Within r2SCAN+rVV10, a cubic NbN (100)/WB$_2$ (10$\bar{1}$2) junction is found to have a work of separation of 3.48 J/m², a shortest distance across of 2.12 Å and a contact potential of -1.49 eV. a SrTl (100)/Cu (100) junction was studied in r2SCAN+rVV10, where its work of separation equals 2.04 J/m², its shortest distance across equals 2.54 Å and its contact potential equals -0.586 eV. an AgAlS$_2$ (101)/tetragonal BaTiO$_3$ (100) junction was studied in r2SCAN+rVV10, where its work of separation equals 1.27 J/m², its shortest distance across equals 1.76 Å and its interface dipole equals 1.67 eV. Within r2SCAN+rVV10, a BaSe (100)/BaSnO$_3$ (100) junction is found to have a work of separation of 0.769 J/m², a shortest distance across of 2.66 Å and an interface dipole of -0.513 eV.